ωB97X-D3(BJ) predicts that gaseous P(NH2)(NHtBu)2 (name: aminobis(tert-butylamino)phosphine) has a Hirshfeld charge on the P atom of 0.21 e, a Hirshfeld charge on the amido ligand of -0.08 e and a Hirshfeld charge on each tert-butylamido ligand of -0.06 e.